Relaxed structures from a DFT study of Ti on Zr's site next to interstitial O in ZrO2 (P21/c)

They can include metastable forms, forms that only their symmetry keeps from distorting, and reference structures, such as a clean host or a free molecule. Many lattices were held, and may come from another functional. Learned potentials proposed many of the starting structures, and made any amorphous part.

A supercell with the defect (97 O, 1 Ti and 47 Zr atoms, charge +1, net moment 1 μB), relaxed in HSE06:
145
Lattice="-4.2917 -10.4497 -5.2508 4.2917 -10.4497 5.2508 -11.1685 5.2249 5.2802" pbc="T T T"
Zr -3.387 -10.229 -3.733
O -4.946 -9.097 -2.746
O -4.515 -11.786 -2.491
O -4.529 -6.541 -2.481
O -2.596 -9.524 -1.873
O -2.605 -14.749 -1.842
O -7.773 -9.538 -1.838
O -2.622 -4.298 -1.841
Zr -6.073 -10.669 -1.512
Zr -6.085 -5.429 -1.496
Zr -3.811 -13.276 -1.095
Zr -8.973 -8.062 -1.089
Zr -3.811 -8.055 -1.121
O -7.259 -12.152 -0.755
O -2.122 -12.129 -0.769
O -12.426 -6.959 -0.76
O -7.288 -6.896 -0.758
O -2.12 -6.908 -0.78
O -2.111 -17.343 -0.742
O -0.204 -9.168 -0.154
O -10.518 -3.952 -0.181
O -0.243 -19.623 -0.117
O -5.382 -14.389 -0.106
O -0.227 -14.392 -0.119
O -10.52 -9.18 -0.103
O -5.379 -9.161 -0.128
O -5.42 -3.937 -0.106
O -0.236 -3.948 -0.133
O -10.096 -6.49 0.142
O -4.938 -6.483 0.131
O -4.93 -11.707 0.157
O -3.014 -8.772 0.722
O -8.229 -3.497 0.69
O -3.042 -13.965 0.79
O -8.186 -8.743 0.798
O -13.347 -3.546 0.79
O -3.068 -3.513 0.788
Zr -1.346 -18.046 1.128
Zr -6.484 -12.844 1.135
Zr -1.34 -12.83 1.099
Zr -11.646 -7.622 1.129
Zr -6.491 -7.623 1.117
Zr -1.331 -7.603 1.076
Zr -11.669 -2.382 1.132
Zr -1.344 -2.388 1.105
Zr -6.481 -2.479 1.194
Zr -4.262 -15.433 1.527
Zr 0.901 -15.44 1.529
Zr -4.224 -10.203 1.501
Zr 0.957 -10.235 1.49
Zr -9.376 -4.997 1.515
Zr -4.225 -5.02 1.535
Zr 0.913 -5.001 1.528
Zr -4.253 0.22 1.526
Zr -9.378 -10.23 1.558
O -2.544 -6.144 1.85
O -2.57 -16.542 1.894
O -7.662 -11.35 1.865
O -2.54 -11.354 1.881
O -12.858 -6.151 1.869
O -7.687 -6.124 1.855
O -7.729 -1.035 1.942
O -2.564 -0.912 1.851
O -5.844 -14.374 2.534
O -0.68 -14.314 2.52
O -5.78 -9.153 2.511
O -10.955 -9.113 2.527
O -0.626 -9.107 2.476
O -10.944 -3.894 2.483
O -5.809 -3.897 2.521
O -0.658 -3.881 2.505
O -5.817 1.318 2.497
O -0.177 -11.775 2.743
O -5.365 -17.032 2.759
O -5.356 -11.936 2.85
O -10.513 -11.79 2.78
O -10.505 -6.568 2.769
O -5.367 -6.579 2.765
O -0.208 -6.568 2.753
O -5.349 -1.361 2.774
O -10.528 -1.344 2.781
O -3.365 -9.374 3.277
O -8.645 -14.788 3.432
O -8.614 -9.551 3.436
O 1.688 -9.531 3.401
O -8.592 -4.279 3.384
O -3.475 -4.323 3.418
O -8.614 0.889 3.404
O -3.56 -14.64 3.456
Zr -1.658 -10.534 3.642
Zr -6.958 -15.936 3.731
Zr -12.068 -5.444 3.736
Zr -1.764 -5.444 3.74
Zr -12.077 -0.212 3.75
Zr -12.066 -10.657 3.76
Zr -6.909 -10.72 3.767
Zr -6.929 -5.458 3.756
Zr -6.915 -0.231 3.764
Ti -4.852 -13.461 4.111
Zr -9.843 -13.293 4.178
Zr 0.467 -13.277 4.154
Zr -9.82 -8.064 4.169
Zr -4.671 -8.047 4.165
Zr 0.525 -8.024 4.157
Zr -9.816 -2.825 4.156
Zr -4.655 -2.836 4.191
Zr -9.825 2.363 4.16
O -3.184 -12.191 4.367
O -8.159 -12.158 4.492
O 2.147 -12.134 4.483
O -8.127 -6.926 4.491
O -2.975 -6.903 4.496
O -8.131 -1.684 4.529
O -3.409 -10.973 4.894
O -6.215 -9.205 5.133
O -1.037 -9.134 5.113
O -6.232 -3.962 5.146
O -5.842 -11.779 5.412
O -10.948 -11.714 5.421
O -0.778 -11.723 5.357
O -10.94 -6.491 5.394
O -5.788 -6.508 5.395
O -0.63 -6.467 5.385
O -10.945 -1.264 5.404
O -5.779 -1.274 5.408
O -10.956 3.948 5.403
O -3.893 -8.743 6.043
O -9.033 -3.535 6.035
O -9.05 1.68 6.047
O -9.054 -8.747 6.059
O 1.255 -8.73 6.057
O -3.899 -3.522 6.066
Zr -7.341 -7.637 6.378
Zr -2.197 -7.611 6.359
Zr -7.349 -2.384 6.387
Zr -5.083 -10.272 6.766
Zr -5.116 -5.008 6.796
O -8.582 -11.363 7.129
O -8.54 -6.142 7.119
O -3.414 -6.146 7.109
O -8.572 -0.928 7.151
O -6.657 -9.135 7.755
O -6.678 -3.89 7.779
O -6.223 -6.585 8.028
Zr -7.784 -5.451 9.011
